DFT results

Bis(ethylcyclopentadienyl)ruthenium adsorbed on a full inhibitor layer of HCOOH (bound by HCOOH + OH* → CHO2* + H2O; 1.4 per nm²) on SiOCH, modeled as methylated amorphous SiO$_{2}$ with 2.8 Si-CH$_{3}$ and 1.4 OH per nm² (1.45 nm² of surface per supercell) was studied in rev-vdW-DF2//r²SCAN+rVV10 (remark: not checked against measurements; one patch of a glass that a learned potential made; the slab may have a lower form), where its molecular adsorption energy (negative if bound) equals -0.61 eV.